crystal & space group & system & theory & result \\
\hline
LiBaN & Pnma, no. 62 & - & r²SCAN+rVV10 & shear modulus 11 GPa; E-modulus 30 GPa \\
β-Al2TiO5 & Cmcm & - & r2SCAN meta-GGA & ν of the most intense IR absorption 578 cm-1; integrated intensity of the strongest infrared band 2299 km/mol per formula unit; total IR intensity per unit volume 106.65 km/mol per Å³; IR intensity ratio I$_{max}$/ΣI 27 %; maximum phonon frequency ω$_{max}$ at the Gamma point (no NAC) 896 cm-1 \\
HgZn3O4 & Pmn21 & - & r2SCAN meta-GGA & LTC in the direction of easiest heat flow at 300 K from the phonon Boltzmann equation at the r2SCAN level 5.41 W/mK \\
MgAu$_{3}$ & Pm$\bar{3}$m, no. 221 & wavelength: 633, thickness: 10 & r2SCAN meta-GGA & smallest eigenvalue of the plasma frequency tensor 8.36 eV; median-to-maximum ratio of the plasma frequencies along the three principal axes 1; spectral reflectance at 633 nm 74 %; Q$_{LSP}$ (−ε′/ε″) at 633 nm 1.45; lightness L* 84; colour coordinate a* 6 \\